r²SCAN predicts that RbKBaSrI$_6$ (#146) has a heat of formation of -2.02 eV atom⁻¹.

HSE06 predicts that orthorhombic-I hafnium oxide (remark: doubtful: it includes the strain energy of another functional's geometry) has a heat of formation of -3.62 eV atom⁻¹. In experiments on HfO2 (phase not stated), the formation enthalpy is -266 kcal/mol (298 K).